Simulation summary

DFT (r2SCAN) gives the 7 O atoms (those within 4 Å of the defect) at interstitial H (charge -1; as H on metal; nearest metals In at 1.7 Å, Ga at 2.8 Å, Ga at 3.5 Å and Zn at 3.7 Å) in amorphous InGaZnO4 of low density (4.75 g/cm³) (remark: not checked against measurements; a learned potential made the glass; usually not the lowest form at this charge; without the cell's charged background, about 0.2 eV higher per unit of positive charge) a mean O 1s ΔBE (initial state, same atoms, defective minus defect-free) of -0.49 eV.
DFT (r2SCAN) gives the 108 O atoms in amorphous indium gallium oxide with an atomic In:Ga ratio of 1:1 (undefected host, quenched structure no. 4) (remark: not checked against measurements; a learned potential made the glass) a site-averaged O 1s binding energy shift ΔE_B neglecting final-state effects for the 4 atoms with a first coordination shell of 3 Ga, relative to the overall O average of 0.24 eV, an initial-state contribution to the oxygen 1s binding-energy shift, averaged over the 23 sites bonded to 2 indium and 1 gallium atoms and referenced to the average of all oxygen sites of -0.24 eV, an initial-state contribution to the oxygen 1s binding-energy shift, averaged over the 8 sites bonded to 2 indium and 2 gallium atoms and referenced to the average of all oxygen sites of 0.30 eV, a site-averaged O 1s binding energy shift ΔE_B neglecting final-state effects for the 6 atoms with a first coordination shell of 3 In, relative to the overall O average of -0.34 eV, an initial-state contribution to the oxygen 1s binding-energy shift, averaged over the 14 sites bonded to 3 indium and 1 gallium atoms and referenced to the average of all oxygen sites of 0.15 eV and a site-averaged O 1s binding energy shift ΔE_B neglecting final-state effects for the 8 atoms with a first coordination shell of 4 In, relative to the overall O average of -0.01 eV.
DFT (r2SCAN) gives the 11 O atoms (those within 4 Å of the defect) at an O vacancy holding one H (charge -1; as H on metal; the missing O was bonded to 3 Ga; nearest metals Ga at 1.8 Å, Ga at 1.9 Å, Ga at 2.3 Å, Zn at 3.1 Å and Zn at 3.2 Å) in amorphous gallium zinc oxide with an atomic Ga:Zn ratio of 1:1 (remark: not checked against measurements; a learned potential made the glass; metals trap two of the electrons, and in HSE06 such forms are almost never as stable as charge +1; without the cell's charged background, about 0.2 eV higher per unit of positive charge) a mean O 1s ΔBE (initial state, same atoms, defective minus defect-free) of -0.21 eV.
DFT (r2SCAN) gives the 96 O atoms in amorphous In-Ga-Zn-O (In:Ga:Zn = 5:1:3) (undefected host, quenched structure no. 2) (remark: not checked against measurements; a learned potential made the glass) an initial-state contribution to the oxygen 1s binding-energy shift, averaged over the 3 sites bonded to 1 gallium and 2 zinc atoms and referenced to the average of all oxygen sites of 0.07 eV, an initial-state contribution to the oxygen 1s binding-energy shift, averaged over the 6 sites bonded to 2 indium and 1 gallium atoms and referenced to the average of all oxygen sites of -0.08 eV, a mean initial-state ΔE_B(O 1s) of the 3 atoms bonded to 2 In, 1 Ga and 1 Zn (vs. mean of all O) of 0.55 eV, an initial-state contribution to the oxygen 1s binding-energy shift, averaged over the 14 sites bonded to 2 indium and 2 zinc atoms and referenced to the average of all oxygen sites of 0.04 eV, a site-averaged O 1s binding energy shift ΔE_B neglecting final-state effects for the 11 atoms with a first coordination shell of 3 In, relative to the overall O average of -0.39 eV and an initial-state contribution to the oxygen 1s binding-energy shift, averaged over the 3 sites bonded to 3 indium and 1 gallium atoms and referenced to the average of all oxygen sites of 0.30 eV.
DFT (r2SCAN) predicts that the 11 non-hydroxyl O atoms (those within 4 Å of the defect) at interstitial H (charge -1; as a hydroxyl; nearest metals Ga at 2.5 Å, Ga at 2.6 Å, Ga at 2.6 Å, In at 2.9 Å and In at 2.9 Å) in amorphous In-Ga-Zn-O (In:Ga:Zn = 2:3:1) (remark: not checked against measurements; a learned potential made the glass; it may ionize in a larger cell; metals trap two of the electrons, and in HSE06 such forms are almost never as stable as charge +1; without the cell's charged background, about 0.2 eV higher per unit of positive charge) has a mean O 1s ΔBE (initial state, same atoms, defective minus defect-free) of -0.13 eV.
DFT (r2SCAN) gives the 14 O atoms (those within 4 Å of the defect) at an O vacancy (charge +2; the missing O was bonded to 3 Ga; nearest metals Ga at 2.6 Å, Ga at 2.8 Å, Ga at 2.8 Å, Ga at 3.0 Å and Ga at 3.2 Å) in Ga2O3 (amorphous) (remark: not checked against measurements; a learned potential made the glass; without the cell's charged background, about 0.2 eV higher per unit of positive charge) a mean O 1s ΔBE (initial state, same atoms, defective minus defect-free) of 0.15 eV.
DFT (r2SCAN) gives the 12 non-hydroxyl O atoms (those within 4 Å of the defect) at interstitial H (charge +1; as a hydroxyl; nearest metals In at 2.6 Å, In at 2.6 Å, In at 3.0 Å, In at 3.1 Å and In at 3.2 Å) in amorphous In-Ga-Zn-O (In:Ga:Zn = 10:1:1) (remark: not checked against measurements; a learned potential made the glass; includes a lasting rearrangement of the glass; without the cell's charged background, about 0.2 eV higher per unit of positive charge) a mean O 1s ΔBE (initial state, same atoms, defective minus defect-free) of 0.05 eV.
PBEsol on HSE06 geometries predicts that the model's 51 O atoms bonded to two Si in the amorphous SiO2 in a stack of SiO2 on the polar faces of Al0.25Ga0.75N (remark: atoms' shifts narrowly missed their lab check; one small model of the interface) has a mean O 1s chemical shift (initial state) from the average binding energy in the bulk-like region of the amorphous SiO2 of 0.03 eV, a lowest initial-state contribution to the oxygen 1s chemical shift from the mean peak position inside the amorphous SiO2 of -0.63 eV and a maximum initial-state O 1s core-level shift relative to the mean line inside the amorphous SiO2 of 0.70 eV.
DFT (r2SCAN) predicts that the 13 O atoms (those within 4 Å of the defect) at an O vacancy holding one H (charge +1; as H on metal; the missing O was bonded to 4 Zn; nearest metals Zn at 2.0 Å, Zn at 2.0 Å, Zn at 2.0 Å, Zn at 3.0 Å and Zn at 3.4 Å) in amorphous In-Ga-Zn-O (In:Ga:Zn = 1:1:4) (remark: not checked against measurements; a learned potential made the glass; without the cell's charged background, about 0.2 eV higher per unit of positive charge) has a mean O 1s ΔBE (initial state, same atoms, defective minus defect-free) of 0.06 eV.
PBEsol on HSE06 geometries predicts that the model's 6 O atoms bonded to one Hf and one Si in the amorphous SiO2 on the channel's lower face in a stack of HfO2/SiO2 (IL)/Si(001) (remark: atoms' shifts narrowly missed their lab check; one small model of the interface; includes this model's interface dipole) has an initial-state ⟨ΔBE⟩ of O 1s vs. the interior average of the amorphous SiO2 on top of the channel of -0.71 eV, a lowest initial-state O 1s binding energy relative to its average within the amorphous SiO2 film on the top face of the channel of -0.82 eV and an O 1s initial-state CLS, maximum (ref. mean line inside a-SiO2 on top channel face) of -0.54 eV.
DFT (r2SCAN) gives the 11 O atoms (those within 4 Å of the defect) at an O vacancy holding one H (charge +1; as H on metal; the missing O was bonded to 3 In; nearest metals In at 1.8 Å, In at 2.1 Å, In at 3.5 Å, In at 3.6 Å and In at 3.6 Å) in amorphous indium zinc oxide with an atomic In:Zn ratio of 2:1 (remark: not checked against measurements; a learned potential made the glass; includes a lasting rearrangement of the glass; without the cell's charged background, about 0.2 eV higher per unit of positive charge) a mean O 1s ΔBE (initial state, same atoms, defective minus defect-free) of 0.06 eV.
DFT (r2SCAN) gives the 12 non-hydroxyl O atoms (those within 4 Å of the defect) at interstitial H (charge +1; as a hydroxyl; nearest metals Zn at 2.4 Å, Zn at 2.5 Å, Zn at 2.5 Å, Zn at 2.6 Å and Zn at 2.7 Å) in amorphous indium zinc oxide with an atomic In:Zn ratio of 1:5 (remark: not checked against measurements; a learned potential made the glass; includes a lasting rearrangement of the glass; without the cell's charged background, about 0.2 eV higher per unit of positive charge) a mean O 1s ΔBE (initial state, same atoms, defective minus defect-free) of 0.07 eV.
PBEsol on HSE06 geometries gives the model's 2 O atoms bonded to two Hf and one In in the amorphous HfO2 in a stack of amorphous InGaZn4O7 with an amorphous HfO2 overlayer (remark: atoms' shifts narrowly missed their lab check; one small model of the interface; includes this model's interface dipole) a mean O 1s chemical shift (initial state) from the average binding energy in the bulk-like region of the amorphous InGaZn4O7 of -0.95 eV, a lowest initial-state contribution to the oxygen 1s chemical shift from the mean peak position inside the amorphous InGaZn4O7 of -0.99 eV and a maximum initial-state O 1s core-level shift relative to the mean line inside the amorphous InGaZn4O7 of -0.90 eV.
DFT (r2SCAN) predicts that the 10 non-hydroxyl O atoms (those within 4 Å of the defect) at interstitial H (charge -1; as a hydroxyl; nearest metals Zn at 2.5 Å, Ga at 2.5 Å, In at 2.7 Å, In at 2.8 Å and Ga at 3.0 Å) in amorphous In-Ga-Zn-O (In:Ga:Zn = 3:2:1) (remark: not checked against measurements; a learned potential made the glass; metals trap two of the electrons, and in HSE06 such forms are almost never as stable as charge +1; without the cell's charged background, about 0.2 eV higher per unit of positive charge) has a mean O 1s ΔBE (initial state, same atoms, defective minus defect-free) of -0.09 eV.
DFT (r2SCAN) gives the 14 O atoms (those within 4 Å of the defect) at interstitial H (charge -1; as H on metal; nearest metals Zn at 1.6 Å, In at 2.0 Å, In at 3.3 Å, Ga at 3.4 Å and In at 3.6 Å) in amorphous In-Ga-Zn-O (In:Ga:Zn = 2:2:1) (remark: not checked against measurements; a learned potential made the glass; usually not the lowest form at this charge; includes a lasting rearrangement of the glass; without the cell's charged background, about 0.2 eV higher per unit of positive charge) a mean O 1s ΔBE (initial state, same atoms, defective minus defect-free) of -0.10 eV.
DFT (r2SCAN) gives the 13 O atoms (those within 4 Å of the defect) at interstitial H (charge -1; as H on metal; nearest metals Zn at 1.7 Å, Zn at 1.8 Å, In at 2.4 Å, In at 3.2 Å and Ga at 3.2 Å) in amorphous In-Ga-Zn-O (In:Ga:Zn = 4:2:3) (remark: not checked against measurements; a learned potential made the glass; usually not the lowest form at this charge; includes a lasting rearrangement of the glass; without the cell's charged background, about 0.2 eV higher per unit of positive charge) a mean O 1s ΔBE (initial state, same atoms, defective minus defect-free) of -0.09 eV.
PBEsol on HSE06 geometries gives the model's 42 O atoms bonded to four Hf in the orthorhombic HfO2 in a stack of o-HfO2(100)/a-SiO2 heterostructure (remark: atoms' shifts narrowly missed their lab check; one small model of the interface) a mean initial-state O 1s binding-energy shift (relative to the mean line inside the orthorhombic HfO2) of 0.17 eV, a lowest initial-state O 1s binding-energy shift (relative to the mean line inside the orthorhombic HfO2) of -0.30 eV and a highest initial-state O 1s binding-energy shift (relative to the mean line inside the orthorhombic HfO2) of 0.51 eV.
DFT (r2SCAN) gives the 84 O atoms in amorphous In-Ga-Zn-O (In:Ga:Zn = 1:3:6) (undefected host, quenched structure no. 4) (remark: not checked against measurements; a learned potential made the glass) an initial-state contribution to the oxygen 1s binding-energy shift, averaged over the 8 sites bonded to 2 gallium and 1 zinc atoms and referenced to the average of all oxygen sites of 0.01 eV, an initial-state contribution to the oxygen 1s binding-energy shift, averaged over the 9 sites bonded to 2 gallium and 2 zinc atoms and referenced to the average of all oxygen sites of 0.36 eV, an initial-state contribution to the oxygen 1s binding-energy shift, averaged over the 12 sites bonded to 1 gallium and 2 zinc atoms and referenced to the average of all oxygen sites of -0.22 eV, an initial-state contribution to the oxygen 1s binding-energy shift, averaged over the 15 sites bonded to 1 gallium and 3 zinc atoms and referenced to the average of all oxygen sites of 0.19 eV, a mean initial-state ΔE_B(O 1s) of the 3 atoms bonded to 2 In, 1 Ga and 1 Zn (vs. mean of all O) of 0.02 eV and a mean initial-state ΔE_B(O 1s) of the 5 atoms bonded to 1 In, 1 Ga and 1 Zn (vs. mean of all O) of -0.38 eV.
DFT (r2SCAN) predicts that the 12 non-hydroxyl O atoms (those within 4 Å of the defect) at interstitial H (charge +1; as a hydroxyl; nearest metals Zn at 2.6 Å, Zn at 2.7 Å, Zn at 2.8 Å, Zn at 3.0 Å and Zn at 3.0 Å) in amorphous gallium zinc oxide with an atomic Ga:Zn ratio of 1:5 (remark: not checked against measurements; a learned potential made the glass; includes a lasting rearrangement of the glass; without the cell's charged background, about 0.2 eV higher per unit of positive charge) has a mean O 1s ΔBE (initial state, same atoms, defective minus defect-free) of -0.06 eV.
DFT (r2SCAN) gives the 15 O atoms (those within 4 Å of the defect) at an O vacancy holding two H (charge 0; as two H on metals; the missing O was bonded to 3 In and 1 Zn; nearest metals In at 2.1 Å, Zn at 2.1 Å, In at 2.2 Å, In at 2.6 Å and Zn at 2.9 Å) in amorphous indium zinc oxide with an atomic In:Zn ratio of 1:3 (remark: not checked against measurements; a learned potential made the glass) a mean O 1s ΔBE (initial state, same atoms, defective minus defect-free) of -0.04 eV.
PBEsol on r2SCAN geometries predicts that the model's 5 O atoms bonded to two Hf and one W in the orthorhombic Hf0.5Zr0.5O2 in a stack of orthorhombic Hf0.5Zr0.5O2 capacitor with W(001) electrodes (remark: atoms' shifts narrowly missed their lab check; one small model of the interface; the shift's zero is unsure by a few tenths of an eV) has a mean initial-state O 1s binding-energy shift (relative to the mean line 3 to 5.5 Å from the metal in the orthorhombic Hf0.5Zr0.5O2) of 0.16 eV, a lowest initial-state O 1s binding-energy shift (relative to the mean line 3 to 5.5 Å from the metal in the orthorhombic Hf0.5Zr0.5O2) of 0.09 eV and a highest initial-state O 1s binding-energy shift (relative to the mean line 3 to 5.5 Å from the metal in the orthorhombic Hf0.5Zr0.5O2) of 0.27 eV.
DFT (r2SCAN) predicts that the 10 non-hydroxyl O atoms (those within 4 Å of the defect) at interstitial H (charge +1; as a hydroxyl; nearest metals In at 2.5 Å, In at 2.6 Å, In at 2.8 Å, Ga at 3.1 Å and In at 3.1 Å) in amorphous In-Ga-Zn oxide (In:Ga:Zn = 4:1:1) (remark: not checked against measurements; a learned potential made the glass; without the cell's charged background, about 0.2 eV higher per unit of positive charge) has a mean O 1s ΔBE (initial state, same atoms, defective minus defect-free) of 0.13 eV.
PBEsol on r2SCAN geometries predicts that the model's 30 O atoms bonded to four Hf in the amorphous HfO2 in a stack of amorphous HfO2 between Pt(111) electrodes (remark: atoms' shifts narrowly missed their lab check; one small model of the interface; the stack has a lower, rebuilt form; the shift's zero is unsure by a few tenths of an eV) has a mean oxygen 1s core-level binding-energy shift (initial state) from the average over the amorphous HfO2 region 3 to 5.5 Å from the metal of 0.12 eV, a minimum O 1s initial-state CLS with respect to the average line position 3–5.5 Å from the metal in a-HfO2 of -0.35 eV and a maximum initial-state ΔE_B(O 1s) relative to the mean E_B at 3–5.5 Å from the metal in amorphous HfO2 of 0.46 eV.
DFT (r2SCAN) gives the 11 O atoms (those within 4 Å of the defect) at interstitial H (charge -1; as H on metal; nearest metals Ga at 1.6 Å, Ga at 2.5 Å, Zn at 2.8 Å, Zn at 2.9 Å and Zn at 3.4 Å) in amorphous In-Ga-Zn-O (In:Ga:Zn = 1:3:2) (remark: not checked against measurements; a learned potential made the glass; usually not the lowest form at this charge; includes a lasting rearrangement of the glass; without the cell's charged background, about 0.2 eV higher per unit of positive charge) a mean O 1s ΔBE (initial state, same atoms, defective minus defect-free) of -0.12 eV.